r2SCAN+rVV10 predicts that the reaction C12H28NSi* → CH3* + C11H25NSi* at a full inhibitor layer of (dimethylamino)dimethyl(octyl)silane (bound by SiMe2(nOct)(NMe2) → SiC12H28N* + ½ H2; 1.1 per nm²) on clean (100) surface of TiN (1.78 nm² surface unit cell) (remark: the saddle may be that of another motion) has a d_TS(Si–C) of the bond cleaved in the reaction of 2.59 Å, a lower bound on the imaginary frequency along the reaction coordinate at the transition state of 127 1/cm and a ZPE contribution to the barrier height of -0.05 eV.
r2SCAN+rVV10 predicts that the reaction [C5H14NSi]* + TiBr4 → Br* + [C5H14NSi]TiBr3* at a full inhibitor layer of (dimethylamino)trimethylsilane (bound by SiMe3(NMe2) → SiC5H14N* + ½ H2; 1.9 per nm²) on clean (0001) facet of Ru (1.57 nm² surface unit cell) (remark: not checked against measurements) has a reaction energy from the separated reactants to the adsorbed products of -1.12 eV.